- α-cristobalite SiO2(101) with a surface OCH3 density of 4.9 nm⁻², HfCl4 adsorbed, 1.63 nm² cell: transition-state theory on rev-vdW-DF2//r²SCAN+rVV10 (remark: not checked against measurements) activation energy of non-dissociative desorption at 250 °C (Arrhenius) 0.63 eV, log10(k_des/s⁻¹) for molecular desorption at 150 °C 9.5, log10(k_des/s⁻¹) for molecular desorption at 250 °C 11.0, log10(k_des/s⁻¹) for molecular desorption at 350 °C 11.9, log10(k_des/s⁻¹) for molecular desorption at 450 °C 12.6
- clean (110) facet of W, (cyclopentadienyl)trimethoxohafnium adsorbed on a full inhibitor layer of aniline (bound by aniline → C6H6N* + ½ H2; 2.7 per nm²), 1.48 nm² cell: transition-state theory on r²SCAN+rVV10 (remark: not checked against measurements; with estimated vibrations) activation energy of non-dissociative desorption at 250 °C (Arrhenius) 0.80 eV, log10 of the pre-exponential for desorption of the adsorbed molecule without reaction, in s⁻¹, at 250 °C 18.3, log10(k_des/s⁻¹) for molecular desorption at 150 °C 8.8, log10(k_des/s⁻¹) for molecular desorption at 250 °C 10.6, log10(k_des/s⁻¹) for molecular desorption at 350 °C 11.8
- bare TiN(100) slab, RuO4 adsorbed on a full inhibitor layer of octylphosphonic acid (bound by OctPO3H2 → PC8H18O3* + ½ H2; 5.0 per nm²), less one molecule per cell,, 1.78 nm² cell: transition-state theory on optB88-vdW//r²SCAN+rVV10 (remark: not checked against measurements; its electronic state is in doubt; with estimated vibrations) activation energy of non-dissociative desorption at 250 °C (Arrhenius) 4.42 eV, log10(k_des/s⁻¹) for molecular desorption at 150 °C -34.9, log10(k_des/s⁻¹) for molecular desorption at 250 °C -24.8, log10(k_des/s⁻¹) for molecular desorption at 350 °C -18.0
- amorphous HfO2 with 6.7 OH/nm² after O-H* + Ru(dmpd)2 → O-Ru(dmpd)* + Hdmpd, H2 adsorbed, 1.19 nm² cell: transition-state theory on ωB97M-V//r²SCAN+rVV10 (remark: not checked against measurements; one patch of a glass that a learned potential made; the precursor's own reaction is doubtful) activation energy of non-dissociative desorption at 250 °C (Arrhenius) 0.27 eV, log10(k_des/s⁻¹) for molecular desorption at 150 °C 12.3, log10(k_des/s⁻¹) for molecular desorption at 250 °C 12.9
- clean (111) facet of Cu, HfCl4 adsorbed on a full inhibitor layer of 1,3-diisopropylimidazol-2-ylidene (bound by IiPr → IiPr*; 1.3 per nm²), 1.48 nm² cell: transition-state theory on r²SCAN+rVV10 (remark: not checked against measurements; it binds more strongly between the inhibitors; rates may be too high at low temperature; with estimated vibrations) activation energy of non-dissociative desorption at 250 °C (Arrhenius) 0.44 eV, log10 of the pre-exponential for desorption of the adsorbed molecule without reaction, in s⁻¹, at 250 °C 16.5, log10(k_des/s⁻¹) for molecular desorption at 150 °C 11.2, log10(k_des/s⁻¹) for molecular desorption at 250 °C 12.3, log10(k_des/s⁻¹) for molecular desorption at 350 °C 12.9
- (0001) face of ruthenium with atomic oxygen adsorbed in one of every four hcp hollows (2×2 periodicity), methoxo(methyl)bis(methylcyclopentadienyl)hafnium adsorbed, 1.01 nm² cell: transition-state theory on r²SCAN+rVV10 (remark: not checked against measurements; crowded by its periodic images) activation energy of non-dissociative desorption at 250 °C (Arrhenius) 1.89 eV, log10 of the pre-exponential for desorption of the adsorbed molecule without reaction, in s⁻¹, at 250 °C 21.7, log10(k_des/s⁻¹) for molecular desorption at 150 °C -0.9, log10(k_des/s⁻¹) for molecular desorption at 250 °C 3.4, log10(k_des/s⁻¹) for molecular desorption at 350 °C 6.3, log10(k_des/s⁻¹) for molecular desorption at 450 °C 8.4
- a-Al2O3 (7.2 OH/nm²), bis(acetylacetonato)dioxomolybdenum adsorbed on a full inhibitor layer of aniline (bound by aniline + OH* → C6H6N* + H2O; 4.5 per nm²), less one molecule per cell,, 1.11 nm² cell: transition-state theory on HSE06-D3(BJ)//r²SCAN+rVV10 (remark: not checked against measurements; crowded by its periodic images; one patch of a glass that a learned potential made; the slab has a lower form; with estimated vibrations) activation energy of non-dissociative desorption at 250 °C (Arrhenius) 0.83 eV, log10(k_des/s⁻¹) for molecular desorption at 150 °C 8.6, log10(k_des/s⁻¹) for molecular desorption at 250 °C 10.5, log10(k_des/s⁻¹) for molecular desorption at 350 °C 11.8
- clean (110) facet of Mo, MoO2Cl2 adsorbed on a full inhibitor layer of (dimethylamino)dimethyl(3,3,3-trifluoropropyl)silane (bound by SiMe2(C2H4CF3)(NMe2) → SiC7H15NF3* + ½ H2; 2.0 per nm²), 1.54 nm² cell: transition-state theory on r²SCAN+rVV10 (remark: not checked against measurements; the adsorbed precursor is ionized, so this holds only at about one per cell; with estimated vibrations) activation energy of non-dissociative desorption at 400 °C (Arrhenius) 0.70 eV, log10 of the pre-exponential for desorption of the adsorbed molecule without reaction, in s⁻¹, at 400 °C 16.4, log10(k_des/s⁻¹) for molecular desorption at 250 °C 9.6, log10(k_des/s⁻¹) for molecular desorption at 400 °C 11.2, log10(k_des/s⁻¹) for molecular desorption at 550 °C 12.1
- bare C54-TiSi2(001), tetrakis(dimethylamido)hafnium adsorbed on a full inhibitor layer of (dimethylamino)trimethylsilane (bound by SiMe3(NMe2) → SiC3H9* + C2H6N*; 1.3 per nm²), less one molecule per cell,, 1.57 nm² cell: transition-state theory on rev-vdW-DF2//r²SCAN+rVV10 (remark: not checked against measurements; the slab has a lower form; with estimated vibrations) activation energy of non-dissociative desorption at 250 °C (Arrhenius) 2.87 eV, log10(k_des/s⁻¹) for molecular desorption at 150 °C -10.1, log10(k_des/s⁻¹) for molecular desorption at 250 °C -3.6, log10(k_des/s⁻¹) for molecular desorption at 350 °C 0.8
- NH2/H-terminated Si(100)-(2×1) (one of each per dimer, all NH2 on the same side of the dimer row), methoxo(methyl)bis(methylcyclopentadienyl)hafnium adsorbed, 1.18 nm² cell: transition-state theory on HSE06-D3(BJ)//r²SCAN+rVV10 (remark: not checked against measurements; crowded by its periodic images) activation energy of non-dissociative desorption at 250 °C (Arrhenius) 0.80 eV, log10(k_des/s⁻¹) for molecular desorption at 150 °C 10.0, log10(k_des/s⁻¹) for molecular desorption at 250 °C 11.8, log10(k_des/s⁻¹) for molecular desorption at 350 °C 13.0
- Si0.5Ge0.5(100) with Si-OH and Ge-H on every dimer, zigzagging between the two sides of the row, bis(ethylcyclopentadienyl)ruthenium adsorbed on a full inhibitor layer of (dimethylamino)trimethylsilane (bound by SiMe3(NMe2) + H* → SiC3H9* + C2H7N; 3.3 per nm²), less one molecule per cell,, 1.22 nm² cell: transition-state theory on optB88-vdW//r²SCAN+rVV10 (remark: not checked against measurements; one random arrangement of the alloy; with estimated vibrations) activation energy of non-dissociative desorption at 250 °C (Arrhenius) 1.12 eV, log10(k_des/s⁻¹) for molecular desorption at 150 °C 4.9, log10(k_des/s⁻¹) for molecular desorption at 250 °C 7.5, log10(k_des/s⁻¹) for molecular desorption at 350 °C 9.2